Relaxed structures from a DFT study of the etch step (*N)2(*NH)Ge(NH2) + HF(g) + H2O(g) → (*N)2(*NH)GeF + H2O(g) + NH3(g) (HF replacing NH2, with H2O as the proton's relay; Ge in place of the reacting Si atom) on β-Si3N4(0001) with 6.0 NH2 and 6.0 NH per nm²

They can include metastable forms, forms that only their symmetry keeps from distorting, and reference structures, such as a clean host or a free molecule. Many lattices were held, and may come from another functional. Learned potentials proposed many of the starting structures, and made any amorphous part.

A slab (1 Ge, 45 H, 69 N and 44 Si atoms), relaxed in r2SCAN+rVV10 with the first 60 atoms held:
159
Lattice="13.1581 0 0 -6.5791 11.3953 0 0 0 25" pbc="T T F"
H 10.907 0.976 6
H 6.859 1.361 6
H 1.971 1.461 6
H 4.328 4.775 6
H 0.28 5.159 6
H 8.55 5.26 6
H -2.251 8.573 6
H 6.859 8.958 6
H 1.971 9.058 6
H 4.546 1.866 6.36
H -0.657 2.727 6.36
H 9.269 3.005 6.359
H -2.033 5.664 6.36
H 5.922 6.525 6.36
H 2.689 6.803 6.359
H 4.546 9.463 6.36
H -0.657 10.323 6.36
H -3.89 10.602 6.359
N 8.772 0 7.197
Si 10.487 0.212 7.197
Si 7.731 1.379 7.197
Si 1.52 2.207 7.197
N -0.203 2.392 7.197
N 4.609 2.426 7.197
N 8.752 2.779 7.197
N 2.193 3.798 7.197
Si 3.908 4.011 7.197
Si 1.152 5.177 7.197
Si 8.099 6.006 7.197
N -1.97 6.225 7.197
N 6.376 6.191 7.197
N 2.173 6.577 7.197
N -4.386 7.597 7.197
Si -2.672 7.809 7.197
Si 7.731 8.975 7.197
Si 1.52 9.804 7.197
N -0.203 9.989 7.197
N 4.609 10.023 7.197
N -4.406 10.375 7.197
N 4.386 0 8.649
N 10.985 1.02 8.649
N 1.97 1.372 8.649
N 6.783 1.406 8.649
Si 5.059 1.591 8.649
Si -1.152 2.42 8.649
Si 9.251 3.586 8.649
N -2.193 3.799 8.649
N 4.406 4.818 8.649
N 0.203 5.205 8.649
N 8.549 5.171 8.649
Si -1.52 5.389 8.649
Si 5.427 6.218 8.649
Si 2.672 7.384 8.649
N 4.386 7.597 8.649
N -2.173 8.617 8.649
N 1.97 8.969 8.649
N 6.782 9.003 8.649
Si 5.059 9.188 8.649
Si -1.152 10.017 8.649
Si -3.908 11.183 8.649
N 8.77 0.003 10.127
Si 10.49 0.202 10.101
Si 7.735 1.392 10.102
Si 1.504 2.207 10.098
N -0.222 2.397 10.103
N 4.617 2.414 10.094
N 8.757 2.794 10.094
N 2.192 3.797 10.144
Si 3.915 4 10.105
Si 1.159 5.189 10.107
Si 8.085 6.006 10.1
N -1.958 6.213 10.094
N 6.362 6.195 10.091
N 2.181 6.591 10.096
N -4.385 7.593 10.131
Si -2.665 7.797 10.101
Si 7.739 8.981 10.099
Si 1.507 9.808 10.099
N -0.217 9.986 10.093
N 4.618 10.013 10.093
N -4.385 10.37 10.085
N 1.963 1.338 11.511
Si -3.898 11.175 11.543
N 10.981 1.004 11.556
N 6.789 1.422 11.554
Si 5.069 1.586 11.555
Si -1.176 2.41 11.564
Si 9.24 3.605 11.555
N 10.958 3.804 11.642
N 4.419 4.807 11.555
N 0.218 5.221 11.566
N 8.528 5.178 11.555
Si -1.505 5.387 11.556
Si 5.42 6.215 11.551
Si 2.672 7.41 11.552
N 4.39 7.605 11.643
N -2.168 8.6 11.554
N 1.955 8.98 11.551
N 6.798 9.024 11.555
Si 5.078 9.192 11.555
Si -1.156 10 11.555
N -2.184 11.388 11.647
N 4.54 2.455 12.93
N 8.746 2.729 12.936
N 6.427 6.234 12.93
N -2.025 6.251 12.935
N 2.176 6.555 12.944
N -0.157 10.006 12.94
N 4.564 10.057 12.937
N -4.403 10.333 12.941
Si 10.468 0.23 13.021
Si 7.718 1.365 13.015
N -0.241 2.41 12.996
Si 3.921 4.048 13.031
Si 1.146 5.197 13.034
Si 8.118 6.017 13.015
Si -2.681 7.827 13.018
Si 7.726 8.969 13.019
Si 1.537 9.806 13.016
Ge 1.554 2.177 13.085
N 8.763 0.001 13.172
N 2.221 3.871 13.243
N -4.385 7.606 13.181
H 9.503 2.677 13.62
H -0.528 3.16 13.627
H -2.452 5.618 13.612
H 2.94 6.504 13.62
H 6.084 6.911 13.613
H 4.149 9.421 13.62
H -3.643 10.284 13.623
H -0.5 10.685 13.621
H 4.183 1.829 13.652
N 10.869 1.119 14.447
N 6.718 1.296 14.424
N 4.398 4.939 14.43
N 0.128 5.125 14.429
N 8.676 5.182 14.421
N -2.24 8.725 14.426
N 6.723 8.903 14.425
N 2.105 8.989 14.43
H -0.563 5.856 14.539
N 2.182 1.318 14.589
H 11.836 1.37 14.595
H 6.065 2.053 14.575
H 8.37 4.227 14.55
H 5.38 5.14 14.559
H 1.794 8.039 14.581
H -1.259 8.93 14.565
H 6.053 9.649 14.555
H 1.789 0.387 14.682
H 10.427 0.779 15.291
H 7.215 1.068 15.275
H 3.959 4.63 15.287
H 0.622 4.945 15.293
H 8.617 5.713 15.28
H -2.679 8.408 15.281
H 7.214 8.689 15.283
H 2.047 9.538 15.278
H 1.944 1.87 15.408
